Calculated properties

According to r²SCAN, Sc$_{\mathrm{Ti}}$ in titanium tantalum silicide TiTaSi$_4$ (F222, #22) (site fraction 1/6) has a substitution energy E$_{sub}$ of 0.55 eV.